Simulation summary

With r²SCAN, we obtain for an O atom (neighbours Zn at 2.00 Å (which has 4 O), Zn at 2.01 Å (5 O), Zn at 2.07 Å (4 O), In at 2.18 Å (5 O); 2.35 Å from the defect) at interstitial H (charge 0; as H on metal; nearest metals Zn at 1.7 Å, Zn at 1.7 Å, Ga at 2.8 Å, In at 3.1 Å and In at 3.2 Å) in amorphous InGaZnO4 (cooled at 3 K/ps) (remark: a learned potential made the glass; the structure isn't a minimum in HSE06; this form is never the stable one in HSE06) an isotropic ¹⁷O hyperfine constant a_iso of -47.0 MHz, a principal ¹⁷O hyperfine coupling constant of smallest magnitude of -18.0 MHz, an intermediate-magnitude principal component of the oxygen-17 hyperfine interaction of -18.0 MHz and a principal ¹⁷O HFCC (largest in magnitude) of -106 MHz.